First-principles data

At the r2SCAN meta-GGA level, Zn at the Σ7 (321)[-111] symmetric tilt grain boundary in bcc Mo (substituting for Mo 2.0 Å from the boundary plane, one solute atom per 0.93 nm²) (remark: this method missed its lab check) shows a solute binding energy relative to a substitutional site in bulk Mo, negative if bound of -0.29 eV.